gas-phase ion-pair formation e⁻ + MoMe(CO)2 → MoMe(CO)⁻ + CO⁺ + e⁻ by PBE0-D3(BJ)//ωB97X-D3(BJ) (remark: not checked against measurements; a ground state's spin is unsure) => reaction threshold energy from thermochemistry at 0 K 14.90 eV
Mg$_{2}$Ir$_{5}$SiB$_{2}$ (P4/mbm, #127), r2SCAN structure by r2SCAN + Boltzmann transport with a constant mean free path (remark: this method missed its lab check; the mean Hall coefficient's sign depends on the scattering that is assumed; the bands' parts of the mean Hall coefficient nearly cancel, so unequal scattering could change even its sign; so anisotropic that a polycrystal's value can lie far from the mean) => ordinary R$_{H}$ at 295 K (H ∥ a, low-field limit, negative if electron-like) 4.30 ×10⁻¹⁰ m³/C, weak-field ordinary Hall constant at 295 K for a c-axis field (positive if hole-like) -12.4 ×10⁻¹⁰ m³/C, low-field ordinary Hall constant at 295 K, averaged over field directions (positive if hole-like) -1.25 ×10⁻¹⁰ m³/C
hydrogenated amorphous silicon, with 10% H (modelled as H12Si108), one Ne atom, at one cell's bottleneck, in a ring of 16 Si atoms, centred 1.38 Å from the nearest atom of the undisturbed glass, closest contact Ne to H 2.00 Å by r2SCAN on r2SCAN+rVV10 geometries (remark: not checked against measurements; a learned potential made the glass) => permeation activation energy E$_{P}$ (maximum along the most favorable pathway through the glass, measured from the free gas) 1.03 eV, diffusion energy barrier ΔE$_{diff}$ (top of the easiest pathway through the glass, with the lowest-energy site as zero) 0.98 eV
clean Mo(110), surface Mo atom (bonded to 10 Mo, and to N of the adsorbate; 0.2 Å above the adsorbate-free surface's top heavy atom; one of 3 alike) beside intact adsorbed Zr(NMe2)4, coverage 0.89 per nm² by RPBE ΔSCF on r2SCAN+rVV10 geometries (remark: its lab check passed, but had no case like this) => E$_{B}$(Mo 3d5/2) (E$_{F}$ = 0, calibrated to one experimental line) 227.80 eV, Mo 3d5/2 binding energy shift relative to the substrate peak -0.09 eV
low quartz (SiO$_{2}$), F in an interstitial position, charge 0, spin 1/2, about C1 symmetry, nucleus: O with 2 Si at 1.61 to 1.62 Å, 2.21 Å from the atom with the most spin by PBEsol on HSE06 geometries => isotropic hyperfine interaction with the oxygen-17 nucleus -67.1 MHz, b(¹⁷O) in A∥ = a + 2b -31.3 MHz, ¹⁷O NQCC -4.43 MHz, integrated spin magnetization in the atom's Voronoi volume 0.193 electrons
an isolated pair of neutral Ar and Mo atoms, lowest electronic state found, spin-unrestricted by scalar-relativistic r2SCAN => difference between the numbers of majority- and minority-spin electrons at 0.6 Å 0.00, difference between the numbers of majority- and minority-spin electrons at 0.7 Å 0.00, difference between the numbers of majority- and minority-spin electrons at 0.8 Å 2, difference between the numbers of majority- and minority-spin electrons at 0.9 Å 2, difference between the numbers of majority- and minority-spin electrons at 1 Å 2, difference between the numbers of majority- and minority-spin electrons at 1.1 Å 4
Si(001)-(2×1) with H on the surrounding sites and one subsurface P atom right under the reaction site, reaction Ge2H6(g) → GeH3* + GeH3* (dissociative adsorption) at the two atoms of one dimer (bare Si and bare Si), 2.36 nm² cell by transition-state theory on r2SCAN+rVV10 (remark: this method missed its lab check on barriers; a lower path may exist) => lg(k/s⁻¹), adsorbed state → TS, at 800 °C 10.0, lg(k/s⁻¹), adsorbed state → TS, at 1000 °C 10.4
the gas-phase reaction Si(NHiPr)(NMe2)3 → SiH(NMe2)3 + HN=CMe2 by PBE0-D3(BJ) => absolute wavenumber of the transition state's imaginary normal mode 465 cm-1, breaking C-H bond length in the transition state 1.946 Å, breaking Si-N bond length in the transition state 1.939 Å, R$_{TS}$(Si-H) for bond formation 1.638 Å
amorphous AlN, one N2 molecule, at one cell's lowest site, centred 2.27 Å from the nearest atom of the undisturbed glass, closest contact N to Al 2.11 Å, at rest by r2SCAN+rVV10 (remark: a learned potential made the glass; for the intact gas, which may also react with the glass; the gas is partly an ion, which semilocal DFT favours) => rigid-host harmonic ω$_{max}$ of the guest 2220 cm-1, 2nd highest harmonic vibrational wavenumber of the guest in the rigid glass 390 cm-1, 3rd highest harmonic eigenfrequency of the guest with the glass immobilised 380 cm-1, 4th highest harmonic frequency of the guest (host atoms fixed) 320 cm-1, 5th highest harmonic frequency of the guest (host atoms fixed) 220 cm-1, 6th highest harmonic frequency of the guest (host atoms fixed) 170 cm-1
polar orthorhombic (space group No. 29) Hf$_{0.5}$Zr$_{0.5}$O$_{2}$ co-substituted with La (6.25% of cation sites) and Ti (3.12% of cation sites) plus compensating O-site vacancies (1.56% of O sites), stress-free, one quasi-random Zr15Hf14La2TiO63 cell by r2SCAN (remark: not checked against measurements) => unit-cell edge length a 5.291 Å, unit-cell edge b 5.075 Å, lattice parameter c 5.118 Å
O at the Σ5 (210)[001] symmetric tilt grain boundary of Rh (fcc), interstitial, 1.24 solute atoms per nm² by r2SCAN => nearest-neighbor O-Rh distance (shortest) 1.99 Å, q$_{Bader}$(O solute) -0.91 e, normal expansion relative to the clean grain boundary 0.05 Å
CH$_{3}$CH(CH$_{3}$)NCHCHN(ads) → CH$_{3}$CH(CH$_{3}$)NCHCH(ads) + N(ads) on NiSi(111) with mixed Ni/Si termination by rev-vdW-DF2 (remark: not checked against measurements) => ΔE$_{rxn}$ (species adsorbed separately) -0.70 eV